* TaN (P-62m), Ag on N's site: RPBE on r2SCAN geometries (remark: not checked against measurements; may not be converged with the cell's size) defect formation energy of dissolved Ag, chemical potentials set by bulk Ag and N₂ 9.48 eV
* MoP (P6̄m2, hexagonal), indium substituting for phosphorus (InP): optB86b-vdW on r2SCAN geometries (remark: not checked against measurements) heat of solution of indium (references: bulk In and bulk P) 3.50 eV
* nickel interstitial in amorphous Si₂N₂O, charge +1, Fermi level at mid-gap, mean over cells' lowest sites: PBEsol on r2SCAN geometries (remark: not checked against measurements; a learned potential made the glass; the guest binds to a flaw of the glass in some cells) solution energy relative to bulk Ni 2.32 eV, solution energy relative to a free Ni atom -3.14 eV
* NbSi₂ (P6₂22, hexagonal), ruthenium substituting for silicon (RuSi): DFT (r2SCAN) (remark: not checked against measurements) heat of solution of ruthenium (references: bulk Ru and bulk Si) 1.91 eV
* Pt (Fm3̄m, cubic), He at a vacancy trap site, He next to 12 Pt, including the vacancy's formation, He taken from He gas: RPBE on rescaled r2SCAN geometries (remark: not checked against measurements; run without spin, though r2SCAN would give the crystal moments) solution energy without ZPE correction 1.91 eV, solution energy including r2SCAN zero-point energy 2.00 eV
* HfN (Fm-3m), In on Hf's site, rich limits set by the pure elements or spontaneous vacancies, ignoring other compounds: DFT (r2SCAN) (remark: not checked against measurements) dissolution energy of In from bulk In (Hf-rich) 4.65 eV, dissolution energy of In from bulk In (N-rich) 3.77 eV
* an extra Zn atom in amorphous Na2Si2O5, charge 0, mean over cells' lowest sites: PBEsol on r2SCAN geometries (remark: not checked against measurements; a learned potential made the glass) solution energy relative to bulk Zn 1.55 eV, solution energy relative to a free Zn atom -0.03 eV
* RuSi (Pm-3m), La on Ru's site: PBEsol on r2SCAN geometries (remark: not checked against measurements) heat of solution of lanthanum (references: bulk La and bulk Ru) 5.80 eV